DFT results

- theta-Al2O3 [C2/m], interstitial S, in the lowest form on its migration path: GGA-PBEsol (remark: not checked against measurements) relaxation volume (charge 0) 16.1 Å³
- Ge4SeS3 [P-1], interstitial As, an ordered alloy, with the pure elements as reservoirs: rev-vdW-DF2 with HSE06 band edges (remark: a lower state may be missing; not checked against measurements) formation energy with Fermi level in mid gap 1.40 eV, most stable charge with Fermi level in mid gap -1 e
- amorphous oxide with a metal composition of In:Ga:Zn = 10:1:1, In atom (with a share of the trapped electrons; neighbours O at 2.09, 2.10, 2.10 and 2.32 Å; nearest metal In at 3.02 Å; 2.13 Å from the defect) at an O vacancy holding one H (charge -1; as H on metal; the missing O was bonded to 2 In and 1 Ga; nearest metals In at 1.6 Å, In at 2.1 Å, Ga at 2.4 Å, Zn at 3.6 Å and In at 3.9 Å): HSE06 ΔSCF on r2SCAN geometries (remark: not checked against measurements; a learned potential made the glass; it may ionize in a larger cell; metals trap two of the electrons, and in HSE06 such forms are almost never as stable as charge +1; without the cell's charged background, about 0.2 eV higher per unit of positive charge) core-level In 3d binding-energy shift (relative to its element's mean in the defect-free film) -0.29 eV
- NbOI2-structured monolayer NbOCl2, at -1% biaxial strain, relaxed from a polar start: GGA-PBEsol (remark: not checked against measurements) 2D stress along the metal-oxygen chain axis (positive if tensile) -1.24 N/m, 2D stress along the halogen-bridged axis (positive if tensile) -0.73 N/m
- monolayer Si2SSe in the SnS structure, Si and S on top, Si and Se at the bottom, in a form with the cell's two metals shifted opposite ways, on the polar form's lattice: GGA-PBEsol (remark: not checked against measurements; the gap closes away from the polar form, so it's sensitive to the k-mesh; the gap closes, so it's sensitive to the k-mesh) energy relative to the polar form 235.22 meV per 4-atom cell
- α-quartz SiO2 [P3221], Ga on Si's site next to interstitial K, charge +1, spin 1/2, about C1 symmetry, nucleus: O with 1 Si at 1.62 Å, 1 Ga at 1.81 Å and 1 K at 2.77 Å, 2.47 Å from the atom with the most spin: PBEsol on HSE06 geometries (remark: HSE06, which gave the structure, may spread the hole too far) isotropic ¹⁷O hyperfine coupling a -14.5 MHz, axial ¹⁷O hyperfine coupling b (A∥ = a + 2b) -39.9 MHz, net spin on the atom (in its Voronoi cell) 0.253 electrons
- MgO (magnesium oxide) [Fm-3m], substitutional Cr on the Mg site (Cr_Mg), net spin 2 μB at charge +2 and 3 μB at charge +1: DD-r2SCAN mass-weighted displacement ΔQ between the charge states (+2/+1) 1.17 amu^½ Å, largest displacement of an atom between the charge states (+2/+1) 0.11 Å
- aqueous reaction Si(OH)3-NH2 + OH⁻ (Si–N scission, SiN_x cluster model), 6 further explicit waters, etchant at 1 mol/L, associative path: LC-ωPBE-D3(BJ)/SMD//B3LYP-D4 (remark: this method missed its lab check; the change with temperature is unreliable; ωB97M-V's Si-N barriers are far below those from measured etch rates) log10 of the Eyring rate per bond in s⁻¹ (80 °C, 1 mol/L of etchant) 5.9
- clean 4H-SiC (11-20), C atom (bonded to 3 H and N; one of 8 alike) of intact adsorbed Hf(NMe2)4, coverage 0.93 per nm²: r2SCAN+rVV10 (remark: partly dissociated, with a bond stretched by over 18%) shortest bond length C-H 1.09 Å, longest bond length C-H 1.10 Å, bond length C-N 1.47 Å, height above the adsorbate-free surface's top heavy atom 2.7 Å
- Ta2C (tantalum hemicarbide) [P-3m1], Ga interstitial (Ga_i): RPBE on r2SCAN geometries (remark: not checked against measurements; it pushes an atom of C off its site) solution energy (against bulk Ga) 4.89 eV
- SiI3OCH3* decomposition to CH3O* and SiI3* over the Si-terminated (210) facet of HfSi (lattice parameters ordered b < c < a): harmonic transition-state theory on RPBE//rev-vdW-DF2 (remark: the path may rise further; it probably has a faster way to split; only an estimate, as no saddle converged) log10 of the reaction probability per collision from the gas (300 °C) 0.0
- wurtzite-structure Al0.75Sc0.25N with 6.25% anion-site occupancy by oxygen and 2.08% charge-compensating metal-site vacancies, (0001) film at +3% biaxial strain, one quasi-random Al35Sc12N45O3 cell, lowest unconstrained path found for polarization reversal in 48 formula units: r2SCAN+rVV10 volume per cation site (at the transition state) 22.87 Å³, c/a ratio (at the transition state) 1.446, calculated band gap (at the transition state) 3.14 eV